1. F6Hg3Mg (R32, #155): r2SCAN+rVV10 ρ 7.59 g/cc, E_compound − E_competing phases 82 meV atom⁻¹, cohesive energy E_c 3.06 eV per atom
2. β-NbO5P (Pnma, #62): DFT-r2SCAN ρ 3.31 g/cc, E_compound − E_competing phases -37 meV atom⁻¹, cohesive energy E_c 6.12 eV per atom
3. Ba3O8P2 (R-3m, #166): DFT-r2SCAN ρ 5.22 g/cc, E_compound − E_competing phases -144 meV atom⁻¹, cohesive energy E_c 5.89 eV per atom [experimental value: density = 5.25 g/cm³]
4. CGe2 (P4_2/ncm, #138): DFT-r2SCAN ρ 5.49 g/cc, E_compound − E_competing phases 399 meV atom⁻¹, cohesive energy E_c 4.73 eV per atom